Calculated properties

RuFeSr3O7 [#107] by r²SCAN+U -> formation energy -2.40 eV per atom
Pt5PdY4 [#12] by r2SCAN meta-GGA -> absorption of a small sphere in water (400 to 700 nm) 15 μm²/μm³, absorption of a small sphere in water (700 to 1350 nm) 6.6 μm²/μm³